Calculated properties

Within r²SCAN, CaLaCd (I4mm) is found to have a density of states N(E) averaged over approximately EF ± 0.2 eV of 0.965 states/eV per atom and a mean Fermi velocity ⟨vF⟩ of 2.952 10⁵ m/s.
Within LDA, PuCu2Si2 (I4/mmm) is found to have an enthalpy of formation of -0.49 eV per atom.
Mg2NiGaO6 (R3) (-0.5% biaxial strain in the (0001) plane) was studied in PBEsol+DMFT, where its largest paramagnetic-state d-shell local moment at long times equals 0.071 μ_B, its largest instantaneous d-electron local moment equals 1.208 μ_B and its mass enhancement m*/m equals 1.048.
Within PET-OMAD-S (machine-learned potential), Mg2RuAl (P63/mmc) is found to have a bulk elastic modulus of 87 GPa.
rhombohedral GaHf2N (R3m) was studied in MACE-MPA-0 (machine-learned potential), where its lowest zone-center optical phonon frequency (negative if imaginary) equals 81.90 cm-1.
Within PET-OMat-S (machine-learned potential), rhombohedral ordered In0.4Ga0.6As0.2Sb0.8 (R3m) is found to have an enthalpy of formation of -0.14 eV per atom.
Within GAM, monoclinic ordered CdSiP0.5As1.5 (Cm) (P1 chemical order, 50% hetero-pairs) is found to have a density of states N(E) averaged over approximately EF ± 0.4 eV of 0.117 states/eV per atom.
Within HSEsol, A15 AuV3 is found to have a computed bandgap energy of 0.00 eV. Experiment gives it a band gap of 0 eV (A15, a metal, no gap).
MnPd2Pt9 (P4/mmm) (on the lattice of MnCo2Pt9) was studied in r²SCAN, where its C13 equals 243.9 GPa, its C33 equals 357.2 GPa, its C44 equals 106.8 GPa, its maximum spin magnetic moment on a single atom equals 4.093 μ_B, its ν (Hill average) equals 0.367 and its longitudinal sound velocity vl (polycrystalline) equals 4.540 km s⁻¹.
Within r²SCAN, CoNiGa2 (P4mm) (remark: doubtful: the cells may be in different spin or electronic states, so their differences needn't come from the stated change) is found to have a density of states N(E) averaged over approximately EF ± 0.4 eV of 0.488 states/eV per atom and a relative energy vs. the P4/mmm ordering with 11% heteroatomic pairs of 12.78 meV per atom.
Within GGA-PBEsol, VSnGe (P3112) is found to have an enthalpy of formation of -0.05 eV per atom.
hexagonal AlYCO (P63mc) was studied in HSE, where its computed bandgap energy equals 2.22 eV.
trigonal GaZnNi4Hf2 (P-3m1) (-1.6% uniaxial strain parallel to [1-100]) was studied in r²SCAN, where its density of states N(E) averaged over approximately EF ± 0.2 eV equals 0.600 states/eV per atom, its total energy per atom referenced to zero strain equals 1.946 meV per atom and its axial stress under uniaxial loading (tensile positive) equals -2.816 GPa.
Within GGA-PBEsol, TiCo5 (F-43m) (+0.75% biaxial strain in the (001) plane) is found to have a total energy per atom referenced to zero strain of 1.058 meV per atom and a mean in-plane normal stress in the tension-positive convention of 2.322 GPa.
In3TiSn2N2 (P3m1) was studied in GGA-PBEsol, where its density of states N(E) averaged over approximately EF ± 0.2 eV equals 0.432 states/eV per atom.
Sc2AuTl (P4/mmm) was studied in GGA-PBEsol, where its enthalpy of formation equals -0.60 eV per atom.
Within HSE, tetragonal CrCs4Se4 (I-42m) (fixed Cs4CrTe4 cell) is found to have a computed bandgap energy of 1.97 eV.
Within GFN1-xTB (tight binding), tetragonal Cu8Pd (I4/mmm) (+2.4% uniaxial strain parallel to [001]) is found to have a total energy per atom referenced to zero strain of 1.006 meV per atom and an axial stress under uniaxial loading (tensile positive) of 1.062 GPa.
Within r²SCAN, tetragonal PbHfSr2Se6 (P4mm) is found to have an atomic volume of 30.8 Å3/atom.
tetragonal AgAuZr (I4mm) was studied in TM, where its enthalpy of formation equals -0.32 eV per atom.
trigonal Al2CuRu3 (P3m1) was studied in MACE-MPA-0 (machine-learned potential), where its bulk elastic modulus equals 184 GPa.
Within GGA-PBEsol, rhombohedral ordered Cd0.5Hg0.5S (R3m) ((10-10) biaxial strain, ε∥ = +1.5%, ε⊥ = 0) (remark: doubtful: the gap is so narrow that the bands may be crossed or inverted) is found to have a computed smallest valence-to-conduction band gap at the same k-point of 0.045 eV.
trigonal B6P3AsSb2 (P3m1) was studied in r²SCAN, where its computed bandgap energy equals 0.37 eV.
Within r²SCAN, cubic Ni4RhTa (F-43m) (-1% (111) biaxial strain) is found to have an a of 6.562 Å, a D_calc of 12.20 g cm⁻³, a mean distance to the closest neighbouring atom of 2.436 Å, a smallest first-neighbour distance of tantalum of 2.705 Å, a d_max from Ta to its first coordination shell of 2.885 Å and a strain perpendicular to the (111) plane of 0.833 %.